Calculated properties

| crystal | case | functional | remark | result |
|---|---|---|---|---|
| bare Si(111), with adatoms and rest atoms (2×2) | Cl atom (in BCl2; bonded to B; one of 2 alike) of reacted BCl3 (split into BCl2 (on Si) and Cl (on Si)), coverage 0.65 per nm² | r²SCAN on r²SCAN+rVV10 geometries | the real surface's full reconstruction is left out; other products may be lower; less sure, as electrons probably drifted into a level that the hole pulls down | final-state Bader charge of Cl, including the core-hole charge -0.01 e; adsorbate Bader electron gain in the core-hole state (overstates charge transfer) 0.40 |
| bare NiSi (010) substrate (Pnma axes, b < a, c) | Cl atom (bonded to Ga, and to Si of the surface) of intact adsorbed GaCl3, adsorbed at an areal density of 0.89/nm² | r²SCAN on r²SCAN+rVV10 geometries | the thin slab distorts; the surface is metastable, as it has a lower form; partly dissociated, with a bond stretched by over 18%; at best metastable, as a reacted form is lower | Q_Bader of Cl (ground state) -0.71 e; final-state Bader charge of Cl, including the core-hole charge -0.08 e; adsorbate Bader electron gain in the core-hole state (overstates charge transfer) 0.52 |
| clean (10-10) surface of β-Si3N4 | Cl atom (bonded to B) of intact adsorbed BCl3, adsorbed at an areal density of 0.76/nm² | r²SCAN on r²SCAN+rVV10 geometries | at best metastable, as a reacted form is lower; a bond of the surface opens | Q_Bader of Cl (ground state) -0.66 e; final-state Bader charge of Cl, including the core-hole charge 0.06 e; adsorbate Bader electron gain in the core-hole state (overstates charge transfer) 0.17 |
| (OH + H)/Ge(100)-(2×1) (one pair per dimer, all OH on one side of the row) | Cl atom (bonded to Ge of the surface) of reacted BCl3 (split into BCl2HO (with OH from the slab, with no bond to the surface) and Cl (on Ge)), adsorbed at an areal density of 0.78/nm² | r²SCAN on r²SCAN+rVV10 geometries | other products may be lower | Q_Bader of Cl (ground state) -0.56 e; final-state Bader charge of Cl, including the core-hole charge 0.07 e; adsorbate Bader electron gain in the core-hole state (overstates charge transfer) 0.34 |